Computed values

PBE+D3(BJ) gives Se substituting for Te (site 2 of 3) in TiPtSTe3 [Pm] (1 in 12) a DOS near EF (about ±0.4 eV) of 0.284 states/eV per atom.
DFT (r2SCAN) predicts that Cr_Mo in body-centered cubic molybdenum (1 out of 32) has a DOS near EF (about ±0.4 eV) of 0.606 states/eV per atom.